Simulation summary

InAl2Sb3 in P3m1
functional: DFT-LDA
atomic volume: 29.9 Å3/atom

ScNbSi4 in I4/mmm, no. 139, W replacing Nb (W_Nb), substitution level 1/4
functional: DFT (PBEsol)
DOS within ~0.4 eV of E_F: 0.548 states/eV per atom

ordered BeGeAs1.5P0.5 in Pm, no. 6
functional: DFT (PBE)
atomic volume: 19.8 Å3/atom

ordered Cd0.5Zn0.5Cl2 in C2/m, no. 12, ultrathin sheet, 2 ML
functional: revPBE+D3(BJ)
theoretical minimum vertical band gap: 4.029 eV